Computed values

HSE06+SOC gives conduction electrons in BiSbTe$_{3}$ in P2/m a maximum power factor divided by relaxation time at 600 K with a Seebeck coefficient magnitude of at least 100 μV/K of 9.7 ×10¹⁰ W/(m K² s) and a maximum power factor divided by relaxation time at 900 K with a Seebeck coefficient magnitude of at least 100 μV/K of 11 ×10¹⁰ W/(m K² s).
r2SCAN+SOC gives holes in perovskite strontium hafnium sulfide a peak τ-scaled power factor σS²/τ at 300 K of 5.5 ×10¹⁰ W/(m K² s).
HSE06+SOC predicts that holes in Ba2SiP2 in P21/c has a peak τ-scaled power factor σS²/τ at 300 K of 4.0 ×10¹⁰ W/(m K² s).
HSE06+SOC predicts that holes in Ba$_{2}$Ca$_{2}$P$_{2}$S in I4/mmm has a peak τ-scaled power factor σS²/τ at 900 K of 36 ×10¹⁰ W/(m K² s).
HSE06+SOC gives conduction electrons in AlBCu$_{2}$Se$_{4}$ in I-4 a peak τ-scaled power factor σS²/τ at 300 K of 15 ×10¹⁰ W/(m K² s), a peak τ-scaled power factor σS²/τ at 600 K of 45 ×10¹⁰ W/(m K² s) and a peak τ-scaled power factor σS²/τ at 900 K of 76 ×10¹⁰ W/(m K² s).
HSE06+SOC gives holes in YInTeO6 in P-31c (remark: The holes are so heavy that they may hop rather than move in bands, which the calculation assumes) a peak τ-scaled power factor σS²/τ at 300 K of 17 ×10¹⁰ W/(m K² s).
r2SCAN+SOC predicts that conduction electrons in Bi$_{2}$Ge$_{3}$Te$_{6}$ in R-3m (remark: The undoped crystal's own electrons and holes change the coefficient by 10 μV/K or more up to 10¹⁹ per cm³ at 300 K, up to 10¹⁹ at 600 K and up to 10²⁰ at 900 K, and the second set's often at heavier doping and lower temperature too. Those values, of which some even have their sign reversed, hang on the gap, and on giving electrons and holes the same relaxation time. r2SCAN usually makes a gap too narrow. HSE06 gives these bands a gap of 0.19 eV) has a maximum power factor divided by relaxation time at 300 K with a Seebeck coefficient magnitude of at least 100 μV/K of 2.3 ×10¹⁰ W/(m K² s).
r2SCAN+SOC predicts that holes in calcium titanium nitride Ca$_{4}$TiN$_{4}$ in P-1 has a peak τ-scaled power factor σS²/τ at 600 K of 17 ×10¹⁰ W/(m K² s) and a peak τ-scaled power factor σS²/τ at 900 K of 20 ×10¹⁰ W/(m K² s).
HSE06+SOC predicts that holes in La2ScInO6 in P21/c has a peak τ-scaled power factor σS²/τ at 300 K of 9.3 ×10¹⁰ W/(m K² s), a peak τ-scaled power factor σS²/τ at 600 K of 19 ×10¹⁰ W/(m K² s) and a peak τ-scaled power factor σS²/τ at 900 K of 25 ×10¹⁰ W/(m K² s).
r2SCAN+SOC predicts that electrons in WMoSe3S in P-6m2 (remark: The undoped crystal's own electrons and holes change the coefficient by 10 μV/K or more up to 10¹⁸ per cm³ at 600 K and up to 10¹⁹ at 900 K, and the second set's often at heavier doping and lower temperature too. Those values hang on the gap, and on giving electrons and holes the same relaxation time. r2SCAN usually makes a gap too narrow. HSE06 gives these bands a gap of 0.79 eV) has a peak τ-scaled power factor σS²/τ at 300 K of 4.8 ×10¹⁰ W/(m K² s), a peak τ-scaled power factor σS²/τ at 600 K of 16 ×10¹⁰ W/(m K² s) and a peak τ-scaled power factor σS²/τ at 900 K of 27 ×10¹⁰ W/(m K² s).
r2SCAN+SOC gives holes in barium gallium tin arsenide Ba$_{2}$GaSnAs in P2$_{1}$/m (remark: The undoped crystal's own electrons and holes change the coefficient by 10 μV/K or more up to 10¹⁹ per cm³ at 300 K, up to 10²⁰ at 600 K and up to 10²⁰ at 900 K, and the second set's often at heavier doping and lower temperature too. Those values hang on the gap, and on giving electrons and holes the same relaxation time. r2SCAN usually makes a gap too narrow. HSE06 gives these bands a gap of 0.22 eV) a maximum power factor divided by relaxation time at 600 K with a Seebeck coefficient magnitude of at least 100 μV/K of 8.4 ×10¹⁰ W/(m K² s).
r2SCAN+SOC predicts that conduction electrons in niobium nickel telluride NbNiTe$_{5}$ in Cmcm (remark: The undoped crystal's own electrons and holes change the coefficient by 10 μV/K or more up to 10²⁰ per cm³ at 300 K, up to 10²⁰ at 600 K and up to 10²¹ at 900 K, and the second set's often at heavier doping and lower temperature too. Those values hang on the overlap, and on giving electrons and holes the same relaxation time. r2SCAN can close a real gap. HSE06 gives these bands no gap) has a peak τ-scaled power factor σS²/τ at 900 K of 0.43 ×10¹⁰ W/(m K² s).
r2SCAN+SOC gives holes in La2GaN3 in C2/c a peak τ-scaled power factor σS²/τ at 600 K of 27 ×10¹⁰ W/(m K² s) and a peak τ-scaled power factor σS²/τ at 900 K of 34 ×10¹⁰ W/(m K² s).
r2SCAN+SOC gives electrons in Sr3Al2Sn2 in Immm (remark: The undoped crystal's own electrons and holes change the coefficient by 10 μV/K or more up to 10²¹ per cm³ at 300 K, up to 10²¹ at 600 K and up to 10²¹ at 900 K, and the second set's often at heavier doping and lower temperature too. Those values hang on the overlap, and on giving electrons and holes the same relaxation time. r2SCAN can close a real gap. HSE06 gives these bands no gap) a peak τ-scaled power factor σS²/τ at 300 K of 0.046 ×10¹⁰ W/(m K² s).
HSE06+SOC predicts that holes in calcium silver gallium fluoride CaAgGaF$_{6}$ in P-31c (remark: The holes are so heavy that they may hop rather than move in bands, which the calculation assumes) has a peak τ-scaled power factor σS²/τ at 300 K of 14 ×10¹⁰ W/(m K² s) and a peak τ-scaled power factor σS²/τ at 600 K of 12 ×10¹⁰ W/(m K² s).
r2SCAN+SOC predicts that holes in alpha-titanium aluminum carbide 312 (remark: The undoped crystal's own electrons and holes change the coefficient by 10 μV/K or more up to 10²¹ per cm³ at 300 K, up to 10²¹ at 600 K and up to 10²¹ at 900 K, and the second set's often at heavier doping and lower temperature too. Those values hang on the overlap, and on giving electrons and holes the same relaxation time. r2SCAN can close a real gap. HSE06 gives these bands no gap) has a peak τ-scaled power factor σS²/τ at 300 K of 4.1 ×10¹⁰ W/(m K² s), a peak τ-scaled power factor σS²/τ at 600 K of 10 ×10¹⁰ W/(m K² s) and a peak τ-scaled power factor σS²/τ at 900 K of 14 ×10¹⁰ W/(m K² s).